First-principles data

dielectric-dependent range-separated hybrid r²SCAN gives the N adatom defect in free-standing monolayer GaSe a most stable charge with Fermi level in mid gap of 0.00 e, a highest stable charge of 1 e and a lowest stable charge of -1 e.

LAK on r²SCAN geometries gives an O atom (bonded to 2 In and 1 Ga; 3.32 Å from the defect) at interstitial H (charge -1; as a hydroxyl; nearest metals Ga at 2.4 Å, Ga at 2.6 Å, Zn at 2.7 Å, Ga at 2.8 Å and In at 3.0 Å) in amorphous 1:4:1 indium-gallium-zinc oxide (remark: such values missed their lab check; a learned potential made the glass; it may ionize in a larger cell; metals trap two of the electrons, and in HSE06 such forms are almost never as stable as charge +1) a quadrupole coupling C_Q of ¹⁷O of 4.88 MHz.

harmonic transition-state theory on r²SCAN+rVV10//rev-vdW-DF2 predicts that Mo(CO)3(ads) → Mo(CO)2(ads) + CO(ads) on Mo/Si-terminated t-MoSi2(110) (remark: the same calculation in rev-vdW-DF2 missed its lab check on barriers; no saddle, and the path may rise further) has a log10 of the forward rate constant in s⁻¹ (200 °C) of 6.8, a log10 of the forward rate constant in s⁻¹ (300 °C) of 8.1, a log10 of the forward rate constant in s⁻¹ (400 °C) of 9.0 and a log10 of the backward rate constant in s⁻¹ (300 °C, per site at unit coverages) of 3.0.

HSE06 predicts that a Si vacancy defect near the (001) Si/HfO<sub>2</sub> interface (0.3 Å into the Si from interface 2, the lower (001) face of Si against HfO2, at a site bonded to 2 O + 2 Si) (remark: one site in one model; one charge is only metastable; the defect moves or rebonds away from this site; includes a wider rearrangement of the stack; this method missed its lab check; includes rebonding) has a mass-weighted displacement ΔQ between the charge states (+1/0) of 23.5 amu^½ Å.

HISS gives Ge at the Zn position (GeZn) in ZnSe (total magnetization (μB): 0 for q = +2, 1 for q = +1) (remark: such values missed their lab check) a vertical emission energy if radiative (electron capture at charge +2) of 0.79 eV, a vertical photoionization energy (electron release from charge +1) of 2.08 eV, a vertical emission energy if radiative (hole capture at charge +1) of 0.78 eV and a vertical photoionization energy (hole release from charge +2) of 2.08 eV.

harmonic transition-state theory on optB88-vdW//rev-vdW-DF2 gives SiHCl<sub>3</sub>(ads) → SiHCl<sub>2</sub>(ads) + Cl(ads) on Si-terminated IrSi(011), axes b < a < c, at an Ir precoverage of 19.1 nm⁻² (A = 1.57 nm²) (remark: the same calculation in rev-vdW-DF2 missed its lab check on clean surfaces' barriers; the surface itself rearranges; it may split as it lands; the saddle is mainly another motion than the bond's breaking) a log10 of the forward rate constant in s⁻¹ (200 °C) of 9.2, a log10 of the forward rate constant in s⁻¹ (300 °C) of 9.7 and a log10 of the forward rate constant in s⁻¹ (400 °C) of 10.0.

HSE06 on r²SCAN geometries gives a Ga atom (neighbours O at 1.82, 1.86 and 1.93 Å; H at 1.56 Å; nearest metal Zn at 2.84 Å; 1.56 Å from the defect) at an O vacancy holding one H (charge -1; as H on metal; the missing O was bonded to 1 In, 1 Ga and 1 Zn; nearest metals Ga at 1.8 Å, Zn at 2.5 Å, In at 2.6 Å, Zn at 3.0 Å and In at 3.5 Å) in amorphous In-Ga-Zn oxide (In:Ga:Zn = 4:2:3) (remark: such values missed their lab check; a learned potential made the glass; it may ionize in a larger cell; metals trap two of the electrons, and in HSE06 such forms are almost never as stable as charge +1; the sign means little, as η is near 1) a quadrupole coupling C_Q of ⁷¹Ga of 28.2 MHz and a field-gradient asymmetry η of 0.91.

HSE06 gives the complex formed by C at the O position and Ca at the Al position (CO–CaAl) in corundum (Al<sub>2</sub>O<sub>3</sub>) (charge 0, spin 1/2, about C1 symmetry, nucleus: O with 1 C at 1.51 Å and 3 Al at 1.86 to 2.20 Å, 1.51 Å from the atom with the most spin) (remark: this charge is never the stable one) an isotropic ¹⁷O hyperfine coupling a of -7.22 MHz, an axial ¹⁷O hyperfine coupling b (A∥ = a + 2b) of -10.6 MHz, a quadrupole coupling eQVzz/h of ¹⁷O of -9.07 MHz, a field-gradient asymmetry η of 0.79, a net spin on the atom (in its Voronoi cell) of 0.053 electrons and a net s spin on the atom (in its PAW sphere) of 0.001 electrons.

HSE06+D3(BJ) predicts that interstitial oxygen near the interface between amorphous Al<sub>2</sub>O<sub>3</sub> and monolayer MoS<sub>2</sub> (0.2 Å into the monolayer MoS2 from interface 1, bonded to 1 S at charge 0, bonded to 1 Al + 1 S at charge -2) (remark: one site in one model) has a net spin moment (charge state -2) of 0.00 μB, a length of the O atom's shortest bond, to S (charge state -2) of 1.535 Å and an intrinsic atomic orbital (IAO) charge of the O atom (charge state -2) of -0.83 e.

RPBE//r²SCAN+rVV10 gives the ligand transfer F* + Si(CH3)3(NMe2) → NMe2* + SiF(CH3)3, which hands NMe2 to the added Al atom (originally bonded to 5 F) on α-AlF<sub>3</sub>(01-12) decorated with a single added AlF<sub>3</sub> unit (cell area 1.92 nm²) (remark: r2SCAN+rVV10 missed its lab check on barriers; the product has a lower form) an overall barrier (largest rise from any state to a later one, desorption included) of 1.88 eV.

r²SCAN+rVV10 gives the reaction S (adatom) + Si (top layer) → S (top layer) + Si (adatom) (an adatom's exchange into the top layer) on clean Si(001)-2×1, strained by +3.0% in its plane (2.51 nm² cell) (remark: not checked against measurements; a bare dimer is flat rather than buckled in some state; a lower path may exist; a structure isn't fully relaxed; on this stretched face a flat dimer may be lower) an activation barrier (from an intermediate) of 2.35 eV and a reverse barrier of 0.98 eV.

r²SCAN with half a core hole gives an O atom (neighbours Ga at 1.87 Å (which has 4 O), Ga at 1.88 Å (4 O), Ga at 1.97 Å (4 O)) in amorphous indium gallium oxide with an atomic In:Ga ratio of 1:2 (pristine, quenched model 8, 1 eV broadening, energies calibrated against the measured ZnO peak) (remark: not checked against measurements; a learned potential made the glass) a peak cross-section of the O K-edge absorption (1st of 2 peaks) of 1.62 Mb and a peak cross-section of the O K-edge absorption (2nd of 2 peaks) of 0.47 Mb.

transition-state theory with Eckart tunneling on ωB97M-V//ωB97X-D3(BJ) gives the gas-phase ligand exchange Ni(dmap)2 + Si2H6 → NiH(dmap) + CH3N(CH3)CH2CH(CH3)OSiH2SiH3 (dmap: 1-dimethylamino-2-propoxide) (remark: not checked against measurements; needs a change of spin, so may be far slower; a path in another spin may be far faster) a log10 of the reaction probability per collision (100 °C, triplet path, high-pressure limit) of -7.9, a log10 of the reaction probability per collision (200 °C, triplet path, high-pressure limit) of -6.3, a log10 of the reaction probability per collision (300 °C, triplet path, high-pressure limit) of -6.1 and a log10 of the reaction probability per collision (400 °C, triplet path, high-pressure limit) of -6.0.

r²SCAN gives an H atom (of a hydroxyl; nearest O at 0.986 and 2.04 Å; its O has In at 2.14 Å (which has 5 O), In at 2.37 Å (6 O), In at 2.43 Å (5 O)) at interstitial H (charge +1; as a hydroxyl; nearest metals In at 2.5 Å, In at 2.6 Å, In at 2.8 Å, In at 2.9 Å and Ga at 3.1 Å) in amorphous 2:3:1 indium-gallium-zinc oxide (remark: such values missed their lab check, which had only other elements; a learned potential made the glass) a quadrupole coupling C_Q of ²H of 0.235 MHz and a field-gradient asymmetry η of 0.04.

rev-vdW-DF2 predicts that the sublimation Hf2(C6H15NSi)2(NMe2)4(s) → Hf2(C6H15NSi)2(NMe2)4(g) (C6H15NSi has SMILES CC[Si]([N-2])(CC)CC) (molecular crystal, sp. gr. P21/c, Z(primitive) = 2, assumed isotypic with the Ti analogue) (remark: this method missed its lab check on differences between like compounds; this functional's sublimation energies depend on the pseudopotentials) has a static sublimation energy (no vibrations) of 155.2 kJ/mol, a sublimation enthalpy at 298 K of 152.8 kJ/mol, an energy to separate the crystal into unrelaxed molecules of 160.9 kJ/mol and an energy change of a free molecule on relaxing from its shape in the crystal of -5.7 kJ/mol.

r²SCAN+rVV10 predicts that one Li atom on free-standing pristine monolayer 1H-MoS2, at 6% biaxial tension (where it lands) has a Bader charge of Li of 0.91 e, a shortest Li-S distance of 2.43 Å and a shortest Li-Mo distance of 2.94 Å.